HSE06 on r2SCAN geometries gives an O atom (bonded to 1 In, 1 Ga and 1 Zn; 3.63 Å from the defect) at interstitial H (charge -1; as a hydroxyl; nearest metals Ga at 2.4 Å, In at 2.5 Å, Zn at 2.7 Å, In at 2.9 Å and In at 3.0 Å) in amorphous InGaZnO4 of low density (4.75 g/cm³) (remark: such values missed their lab check; a learned potential made the glass; metals trap two of the electrons, and in HSE06 such forms are almost never as stable as charge +1) a C_Q (e²qQ/h) of ¹⁷O of 4.09 MHz.